Formula, Case, Theory, Remark, "Segregation energy E_seg (zero: solute substituting in bulk TiN, negative: bound) [eV]"
O substituting for N at the Σ5 (310)[001] symmetric tilt grain boundary in rock-salt TiN, "substituting for N 1.2 Å from the boundary plane, one solute atom per 0.57 nm²", r2SCAN, not checked against measurements, 0.20